When the Ag_Pt defect (next to 4 Al and 8 Pt) in Sc-Pt-Al compound ScPt₆Al [#123] (1 in 24) is calculated with r2SCAN+SOC (remark: doubtful: it includes the strain energy of another functional's geometry), the substitution energy is 0.7 eV.
When the La-Pt-In-Ga compound La₃Pt₃InGa₂ [#38] is calculated with MACE-MPA-0 (machine-learned potential), the shear modulus (Hill average) is 35.48 GPa, the Young's modulus (Hill average) is 93.93 GPa, the highest zone-centre vibration of the computed cell is 154.6 cm⁻¹, the Poisson's ratio (Hill average) is 0.324, the longitudinal speed of sound in a polycrystal is 3.660 km/s and the transverse speed of sound in a polycrystal is 1.869 km/s.